DFT results

Compound; Symmetry; System; experimental value; Functional; Result
V4ZnGeC2; P-6m2; (11-20) surface, 7.3 Å film; -; GGA-PBEsol; density of states within about 0.2 eV of the Fermi energy 0.866 states/eV per atom
Bi3La4Te; I4/mmm; Ge replacing Bi (site 1 of 2), 1 in 12; -; MS0; density of states within about 0.4 eV of the Fermi energy 0.290 states/eV per atom
Ba2SrCa; F-43m; (110) surface, 9.9 Å film; -; r2SCAN+SOC; E_surf 0.4 J m⁻²
AlAs6In5; P-1; neutral missing In atom (site 3 of 3), 36-atom cell; -; GGA-PBEsol; density of states within about 0.4 eV of the Fermi energy 0.471 states/eV per atom
Ba2ZnNAs; P21/m; (010) surface, 6.2 Å film; -; PET-MAD-S 1.6 (machine-learned potential); E_surf 0.9 J m⁻²
MgSe3TeZn3; P3m1; -; -; r²SCAN; volume 25 Å³ per atom
(100) SrZn3 surface; Pmmn; 8.6 Å film; -; GGA-PBEsol; calculated electronic band gap 0.0 eV
alpha-quartz SiO2; P3221; Cd substituting for Si, 1 in 18; undoped SiO2 (quartz, P3121): band gap 9.0 eV (approximate); r²SCAN; "calculated largest eigenvalue gap in the neighborhood of the Fermi level 5.131 eV; calculated HOMO-LUMO gap 0.360 eV"